MACE-MPA-0 (machine-learned potential) predicts that Co2Zn2N [P4/mmm] (remark: doubtful: the cell and its end members may not have kept one structure) has a mixing energy relative to Co4N and Zn4N in the Pm-3m structure of -88.32 meV/atom.